r2SCAN+D3(BJ) run on LaBiH2I4 (space group C2/m) finished: theoretical smallest direct gap = 2.363 eV